RbCo2Al9 in P6/mmm
functional: DFT-r2SCAN
net spin moment: 0.0 μB per atom

PbMgO3 in R3c
functional: DFT-r2SCAN
net spin moment: 0.0 μB per atom

Zn2NCl in Pna2_1
functional: r2SCAN+rVV10
net spin moment: 0.0 μB per atom

Li5Ba2Cd12 in R-3m
functional: r2SCAN+rVV10
net spin moment: 0.0 μB per atom

Ca3HoPd4 in Im-3m
functional: DFT-r2SCAN
remark: 4f moments left out
net spin moment: 0.0 μB per atom

kesterite-type copper zinc silicon selenide
functional: HSE06+D3
net spin moment: 0.0 μB per atom

SrCa3Pt in Cmmm
functional: DFT-r2SCAN
net spin moment: 0.0 μB per atom

Hf3Zr2Ga3 in P6_3/mcm
functional: DFT-r2SCAN
net spin moment: 0.1 μB per atom

AcNiIn in C2/m
functional: DFT-r2SCAN
net spin moment: 0.0 μB per atom

In24SbAs7O56 in C2
functional: DFT-r2SCAN
net spin moment: 0.0 μB per atom

Ag2SnTe2S in Cmc2_1
functional: HSE06+D3
net spin moment: 0.0 μB per atom

NiRhAs in Pnma
functional: DFT-r2SCAN
net spin moment: 0.0 μB per atom

K2Pt2Sn in Immm
functional: r2SCAN+rVV10
net spin moment: 0.0 μB per atom

Mg2Pd3Au in P2_1/m
functional: r2SCAN+rVV10
net spin moment: 0.0 μB per atom

BaCa2Sn2O7 in Cmc21
functional: DFT-r2SCAN
net spin moment: 0.0 μB per atom

Zr5GeSb3 in P63/mcm
functional: r2SCAN+rVV10
net spin moment: 0.0 μB per atom

Ta5Al3C in P6_3/mcm
functional: DFT (LDA)
net spin moment: 0.0 μB per atom

gallium selenide in I4/mmm
functional: r2SCAN+rVV10
net spin moment: 0.0 μB per atom

RbBa23Sr8O32 in P4/mmm
functional: r2SCAN0
remark: the magnetic order is undecided
net spin moment: 0.0 μB per atom

Dy2(CN2)NCl in Cmmm
functional: r2SCAN+rVV10
remark: 4f moments left out
net spin moment: 0.0 μB per atom

Sr2Zr7O16 in R-3
functional: DFT-r2SCAN
net spin moment: 0.0 μB per atom

silver tricyanomethanide in Ima2
functional: HSE06+D3
net spin moment: 0.0 μB per atom

Ba2LaTaO6 in C2/m
functional: DFT-r2SCAN
net spin moment: 0.0 μB per atom

Nd4RuAl in F-43m
functional: r2SCAN+rVV10
remark: 4f moments left out
net spin moment: 0.0 μB per atom

PrPd3S4 in Pm-3n
functional: DFT-r2SCAN
remark: 4f moments left out
net spin moment: 0.0 μB per atom

Er4C2O in R-3m
functional: r2SCAN+D4
remark: 4f moments left out
net spin moment: 0.0 μB per atom

Sr2ScSbO6 in P21/c
functional: DFT-HSE06
net spin moment: 0.0 μB per atom

HfZr3O8 in P-1
functional: r2SCAN+rVV10
net spin moment: 0.0 μB per atom

Ag16Hg8Ge7RuO32 in P1
functional: DFT-r2SCAN
remark: the magnetic order is undecided
net spin moment: 0.0 μB per atom

ScIn3N4 in Cm
functional: r2SCAN+rVV10
net spin moment: 0.0 μB per atom

Mg3Pt4Al in P4/mmm
functional: DFT-r2SCAN
net spin moment: 0.0 μB per atom

Bi24HfGeO40 in P23
functional: HSEsol
net spin moment: 0.0 μB per atom